Simulation summary

Within TASK, monoclinic KBr₂ (010) (space group C2/m, no. 12) (7.4 Å film) is found to have a computed E_g (direct) of 2.748 eV.
Within HSE06 hybrid DFT, a 2D sheet of rhombohedral CaGe₂P₂ (space group R3̄m, no. 166) (1 layer) is found to have a computed E_g (direct) of 2.261 eV.
rhombohedral CoI₃ (space group R3̄, no. 148) was studied in HSE12s, where its computed E_g (direct) equals 1.924 eV.
A (11-20) film of Ga4AlN2P3 (about 7 Å thick (on the ordered crystal's own axes), with As for the outermost P) was studied in HSE06 hybrid DFT, where its computed E_g (direct) equals 1.971 eV.
tetragonal AuNa₃O₂ (100) (space group P4₂/mnm, no. 136) (4.8 Å film) was studied in r2SCAN+D3(BJ)-ATM, where its computed E_g (direct) equals 1.808 eV.
monoclinic NbBi₂NaO₆ (space group P2₁/c, no. 14) was studied in r2SCAN meta-GGA, where its computed E_g (direct) equals 2.836 eV.
The (010) surface of ZnWO4 (space group P21/c) (7.0 Å film) was studied in HISS, where its computed E_g (direct) equals 4.336 eV.
monoclinic In₆PSb₅ (100) (space group C2, no. 5) (6.8 Å film) was studied in DFT-LDA, where its computed E_g (direct) equals 0.338 eV.